- a-InGaZnO (In:Ga:Zn = 3:2:1), O atom (neighbours Ga at 1.88 Å (which has 4 O), Ga at 2.02 Å (5 O), In at 2.28 Å (6 O), In at 2.49 Å (6 O)), defect-free, melt-quenched sample 3, broadened by 1 eV, energy scale aligned to the experimental peak of ZnO: r2SCAN with a full core hole (remark: such values missed their lab check; a learned potential made the glass) onset of the O K-edge absorption (where the cross-section reaches 0.25 Mb) 532.05 eV, centroid of the O K-edge absorption (over 528 to 548 eV) 538.10 eV, peak energy of the O K-edge absorption (1st of 3 peaks) 534.1 eV, peak energy of the O K-edge absorption (2nd of 3 peaks) 536.0 eV, peak energy of the O K-edge absorption (3rd of 3 peaks) 539.9 eV
- amorphous In-Zn oxide (In:Zn = 2:1), O atom (neighbours Zn at 1.96 Å (which has 5 O), In at 2.12 Å (6 O), In at 2.17 Å (6 O), In at 2.42 Å (6 O)), defect-free, quenched sample 8, 1 eV broadening, energy scale calibrated to ZnO's measured peak: r2SCAN with half a core hole (remark: such values missed their lab check; a learned potential made the glass) onset of the O K-edge absorption (where the cross-section reaches 0.25 Mb) 531.17 eV, centroid of the O K-edge absorption (over 528 to 548 eV) 538.64 eV, peak energy of the O K-edge absorption (1st of 4 peaks) 533.2 eV, peak energy of the O K-edge absorption (2nd of 4 peaks) 535.5 eV, peak energy of the O K-edge absorption (3rd of 4 peaks) 539.9 eV, peak energy of the O K-edge absorption (4th of 4 peaks) 544.3 eV
- amorphous InGaZnO₄, O atom (neighbours Ga at 1.87 Å (which has 5 O), In at 1.99 Å (5 O), In at 2.17 Å (6 O); 2.56 Å from the defect) at an O vacancy (charge +2; the missing O was bonded to 2 In and 2 Ga; nearest metals In at 2.2 Å, Ga at 2.3 Å, Ga at 2.4 Å, In at 2.7 Å and Ga at 3.3 Å), broadening width 1 eV, energies corrected to reproduce the experimental peak in ZnO: r2SCAN with half a core hole (remark: such values missed their lab check; a learned potential made the glass) onset of the O K-edge absorption (where the cross-section reaches 0.25 Mb) 530.96 eV, centroid of the O K-edge absorption (over 528 to 548 eV) 538.83 eV, peak energy of the O K-edge absorption (1st of 4 peaks) 532.7 eV, peak energy of the O K-edge absorption (2nd of 4 peaks) 534.3 eV, peak energy of the O K-edge absorption (3rd of 4 peaks) 538.2 eV, peak energy of the O K-edge absorption (4th of 4 peaks) 540.1 eV